Computed values

| Crystal | Space group | Case | Method | Remark | Result |
|---|---|---|---|---|---|
| CoCu2 | P-62m, no. 189 | - | r²SCAN+rVV10 | - | theoretical E_gap 0.00 eV |
| ordered NaMgP0.5As0.5 | P4mm, no. 99 | - | PBEsol | - | G_Hill 22.09 GPa; Hill-averaged Young's modulus 55.27 GPa; second-order elastic constant C11 82.55 GPa; second-order elastic constant C12 6.54 GPa; second-order elastic constant C13 21.32 GPa |
| GdCuO2 | P63/mmc | -3% biaxial strain in the (0001) plane, other dimensions held | rigid-ion Morse (force field) | doubtful: it relaxed to a cell whose proportions differ from the given one's by over 8% | E_strain 16.06 meV atom⁻¹; avg. in-plane stress (+ = tension) -5.784 GPa |
| PtAu | P4/mmm, no. 123 | 1 + 1 superlattice | r²SCAN | - | average DOS within approximately ±0.4 eV of the Fermi level 0.892 states/eV per atom; intraband plasma frequency ωp (isotropic average) 7.071 eV; bare in-plane plasma frequency ωp,ab 7.288 eV; intraband plasma energy for polarisation parallel to the c axis 6.617 eV; mean ρ0 × λ over crystal directions 8.002 10⁻¹⁶ Ω m²; in-plane ρλ product 7.340 10⁻¹⁶ Ω m² |
| CdBe4S4Se | R3m, no. 160 | - | r²SCAN | - | cell volume per atom 16.8 A^3/atom |
| Li3AsSe4 | P-43m, no. 215 | - | PBEsol | - | minimum optical phonon frequency ω_min at the Γ point (imaginary modes negative) 60.04 cm^-1; orientation-averaged phonon thermal conductivity at 300 K 2.957 W/mK; mean phonon thermal conductivity κph at 300 K, excluding phonon-isotope scattering 3.025 W/mK |
| Ag2HgGeS3Te | Cm, no. 8 | -1.5% biaxial strain in the (001) plane | r²SCAN | - | minimum optical phonon frequency ω_min at the Γ point (imaginary modes negative) 18.77 cm^-1 |
| Cu2Au2Ag | C2/c, no. 15 | - | AM05 | doubtful: it includes the strain energy of another functional's geometry | E_form -0.01 eV atom⁻¹ |